According to DFT (r2SCAN), interstitial W in B-Nb2O5 (C2/c) (remark: the guest may have taken a host atom's site) has a Bader charge of the W atom in charge state +6 of 3.23 e and a Bader charge of the W atom in charge state +4 of 2.78 e.
According to DFT (r2SCAN), a W interstitial defect in zircon-type ZrSiO4 has a Bader charge of the W atom in charge state +4 of 2.38 e.
At the r²SCAN+rVV10 level, W on Zn's site in MgZnSe2 (P-4m2) (an ordered alloy) shows a Bader charge of the W atom in charge state +2 of 1.38 e, a Bader charge of the W atom in charge state 0 of 0.89 e and a Bader charge of the W atom in charge state -1 of 0.48 e.